Compound & Space group & Theory & Result \\
\hline
CaNiH3 & Pm-3m & r2SCAN & average net Bader charge per Ca atom 1.43 e; average net Bader charge per Ni atom 0.00 e; average net Bader charge per H atom -0.48 e \\
Cu4CoGe2S7 & C2 & r2SCAN & average net Bader charge per Cu atom 0.55 e; average net Bader charge per Co atom 0.89 e; average net Bader charge per Ge atom 1.32 e; average net Bader charge per S atom -0.82 e \\
Mn2FeTi3(PO4)6 & R3 & r2SCAN+U & average net Bader charge per Mn atom 1.63 e; average net Bader charge per Fe atom 1.61 e; average net Bader charge per Ti atom 2.48 e; average net Bader charge per P atom 3.90 e; average net Bader charge per O atom -1.49 e \\
intermetallic FePd9Au2 & P4/mmm & r2SCAN & average net Bader charge per Fe atom 0.88 e; average net Bader charge per Pd atom -0.06 e; average net Bader charge per Au atom -0.17 e \\
Cs6OS2 & P21/c & r2SCAN+rVV10 & average net Bader charge per Cs atom 0.73 e; average net Bader charge per O atom -1.41 e; average net Bader charge per S atom -1.49 e \\
intermetallic Mg3Zn4Ga2 & C2/m & r2SCAN & average net Bader charge per Mg atom 1.58 e; average net Bader charge per Zn atom -0.68 e; average net Bader charge per Ga atom -1.01 e \\
RbSbF5 & P1 & r2SCAN & average net Bader charge per Rb atom 0.93 e; average net Bader charge per Sb atom 2.78 e; average net Bader charge per F atom -0.74 e \\
gallium chromium fluoride GaCrF6 & R-3 & r2SCAN+U & average net Bader charge per Ga atom 2.24 e; average net Bader charge per Cr atom 2.11 e; average net Bader charge per F atom -0.73 e \\
As2Te2S & R-3m & r2SCAN+rVV10 & average net Bader charge per As atom 0.43 e; average net Bader charge per Te atom -0.10 e; average net Bader charge per S atom -0.67 e \\
intermetallic CsRbTlBi & Imm2 & r2SCAN+rVV10 & average net Bader charge per Cs atom 0.66 e; average net Bader charge per Rb atom 0.72 e; average net Bader charge per Tl atom -0.28 e; average net Bader charge per Bi atom -1.09 e \\
cesium palladium fluoride CsPd2F5 & Imma & r2SCAN & average net Bader charge per Cs atom 0.94 e; average net Bader charge per Pd atom 1.21 e; average net Bader charge per F atom -0.67 e \\
ordered Ta0.5Nb0.5Au & Cmm2 & r2SCAN & average net Bader charge per Ta atom 0.47 e; average net Bader charge per Nb atom 0.58 e; average net Bader charge per Au atom -0.53 e \\
yttrium indium sulfide Y3InS6 & Pnnm & r2SCAN & average net Bader charge per Y atom 2.03 e; average net Bader charge per In atom 1.44 e; average net Bader charge per S atom -1.26 e \\
thallium gallium iodide Tl4GaI5 & I4 & r2SCAN+rVV10 & average net Bader charge per Tl atom 0.58 e; average net Bader charge per Ga atom 0.57 e; average net Bader charge per I atom -0.58 e \\
mercury gold fluoride HgAuF5 & P-1 & r2SCAN+rVV10 & average net Bader charge per Hg atom 1.41 e; average net Bader charge per Au atom 1.54 e; average net Bader charge per F atom -0.59 e \\
lithium vanadium oxide Li5V7O12 & P1 & r2SCAN+U & average net Bader charge per Li atom 0.90 e; average net Bader charge per V atom 1.79 e; average net Bader charge per O atom -1.42 e \\
intermetallic CaAg5In & I-4m2 & r2SCAN & average net Bader charge per Ca atom 1.43 e; average net Bader charge per Ag atom -0.36 e; average net Bader charge per In atom 0.35 e \\
chromium palladium arsenide CrPdAs & P-62m & r2SCAN & average net Bader charge per Cr atom 0.93 e; average net Bader charge per Pd atom -0.25 e; average net Bader charge per As atom -0.68 e \\
Hf4Zn3Ga & Pmm2 & r2SCAN & average net Bader charge per Hf atom 1.08 e; average net Bader charge per Zn atom -1.05 e; average net Bader charge per Ga atom -1.18 e \\
rubidium cerium sulfide RbCeS2 & R-3m & r2SCAN+rVV10 & average net Bader charge per Rb atom 0.80 e; average net Bader charge per Ce atom 1.89 e; average net Bader charge per S atom -1.34 e \\
ScRhSn4 & I4/mcm & r2SCAN & average net Bader charge per Sc atom 1.45 e; average net Bader charge per Rh atom -0.88 e; average net Bader charge per Sn atom -0.14 e \\
Hf2NiIr3Si4 & P-4m2 & r2SCAN & average net Bader charge per Hf atom 1.82 e; average net Bader charge per Ni atom -0.30 e; average net Bader charge per Ir atom -2.47 e; average net Bader charge per Si atom 1.02 e \\
intermetallic Y3Al2 & I4/mcm & r2SCAN & average net Bader charge per Y atom 1.39 e; average net Bader charge per Al atom -2.08 e \\
intermetallic CuAuGa & I4mm & r2SCAN & average net Bader charge per Cu atom 0.17 e; average net Bader charge per Au atom -0.70 e; average net Bader charge per Ga atom 0.53 e \\
intermetallic CrMnAl24 & C2/m & r2SCAN & average net Bader charge per Cr atom -1.55 e; average net Bader charge per Mn atom -1.99 e; average net Bader charge per Al atom 0.15 e \\
intermetallic V6Mn5Co & Immm & r2SCAN & average net Bader charge per V atom 0.69 e; average net Bader charge per Mn atom -0.64 e; average net Bader charge per Co atom -0.94 e \\
scandium rhodium iridium boride ScRhIr2B & P4/mmm & r2SCAN & average net Bader charge per Sc atom 1.73 e; average net Bader charge per Rh atom -0.36 e; average net Bader charge per Ir atom -0.71 e; average net Bader charge per B atom 0.05 e \\
Cr2GeN & Cmcm & r2SCAN & average net Bader charge per Cr atom 1.14 e; average net Bader charge per Ge atom -0.69 e; average net Bader charge per N atom -1.60 e \\
hafnium niobium carbide Hf2NbC3 & Pnma & r2SCAN & average net Bader charge per Hf atom 2.05 e; average net Bader charge per Nb atom 1.88 e; average net Bader charge per C atom -1.99 e \\
intermetallic CaIrAl2 & Pnma & r2SCAN & average net Bader charge per Ca atom 1.35 e; average net Bader charge per Ir atom -4.39 e; average net Bader charge per Al atom 1.52 e \\
intermetallic HfMoAl & Imma & r2SCAN & average net Bader charge per Hf atom 1.24 e; average net Bader charge per Mo atom -1.74 e; average net Bader charge per Al atom 0.50 e \\
Ca2Sn3 & Cmce & r2SCAN & average net Bader charge per Ca atom 1.37 e; average net Bader charge per Sn atom -0.91 e \\